Calculated properties

Li<sub>7</sub>Mn<sub>4</sub>IrO<sub>12</sub> (space group C2, #5) / r²SCAN / hole eff. mass (directional harmonic avg.): 3.474 m_0 / maximum local spin moment: 3.648 Bohr magnetons